Task: estimate the rev-vdW-DF2 on r2SCAN+rVV10 geometries result for one Bi atom on free-standing monolayer 1H-WS2 with two neighbouring S vacancies in the upper face (remark: the same calculation in r2SCAN+rVV10 missed its lab check).
Answer: binding strength at the deepest site, measured from the isolated atom (positive if bound) 2.93 eV, energy at the penetration transition state, referenced to the free atom 4.77 eV, energy at the most stable site relative to an adatom on the pristine sheet -2.61 eV and transition-state energy of through-layer migration, adatom on the pristine layer as reference 5.10 eV

Task: estimate the ωB97M-V//ωB97X-D3(BJ) result for the gas-phase dissociative electron attachment e⁻ + SiF3(NMe2) → SiF2(NMe2)⁻ + F (remark: not checked against measurements).
Answer: reaction threshold energy from thermochemistry at 0 K 5.11 eV

Task: estimate the RPBE//r2SCAN+rVV10 result for the reaction O-H* + O-Si(SiCl3)Cl2* → (O)2Si(SiCl3)Cl* + HCl (later ligand exchange; following O-H* + Si2Cl6 → O-Si(SiCl3)Cl2* + HCl; the grafted Si is bonded to one O and two OH of the surface; SiCl3 = trichlorosilyl) on hydroxylated α-Al$_{2}$O$_{3}$(0001) surface (15.3 bridging OH nm⁻²) (1.37 nm² cell) (remark: r2SCAN+rVV10 missed its lab check on barriers; a lower path may exist; other bonds change too; the products lie above the transition state; the saddle covers only part of the step).
Answer: activation energy 0.30 eV and max(E$_{j}$ − E$_{i}$) over all states i and later states j of the reaction path, including the desorbed state 0.37 eV

Q: What does r2SCAN-D4//ωB97X-D3(BJ) give for the gas-phase dissociation SiMe2(OiPr) → SiMe2 + OiPr (remark: not checked against measurements)?
A: The D_0 is 3.93 eV.

Q: What does HSE06-D3(BJ)//r2SCAN+rVV10 give for the reaction GeH3* + H* → GeH2* + H2(g) (elimination from an adsorbed fragment; the group's H leaves with the other site's H) at the two atoms of one dimer (Ge-GeH3 and Ge-H) on otherwise H-terminated Si(001)-(2×1) (2.36 nm² cell) (remark: not checked against measurements)?
A: The reaction energy to separated products at the most favorable site found is 1.19 eV.

Task: estimate the detailed balance with unit sticking on r2SCAN+rVV10//rev-vdW-DF2 result for HCHO on the Si-terminated (111) surface of CoSi$_{2}$ (remark: the same calculation in rev-vdW-DF2 missed its lab check on binding energies).
Answer: lg(k$_{des}$/s⁻¹) at T = 200 °C 2.6, lg(k$_{des}$/s⁻¹) at T = 300 °C 5.1 and lg(k$_{des}$/s⁻¹) at T = 400 °C 6.9

Q: What does r2SCAN+rVV10 give for SiH3 adsorbed on β-Si3N4(0001) with 6.0 NH2 and 6.0 NH per nm² (coverage 0.67 per nm², intact) (remark: not checked against measurements)?
A: The adsorbate binding energy E$_{b}$ (more negative = stronger binding) is -0.24 eV.

Task: estimate the B2GP-PLYP-D3(BJ)//ωB97X-D3(BJ) result for the unimolecular decomposition of CoCl$_{2}$(g) to CoCl(g) and Cl(g) (remark: not checked against measurements; spin-contaminated; an electronic state is unsure).
Answer: D_0 4.59 eV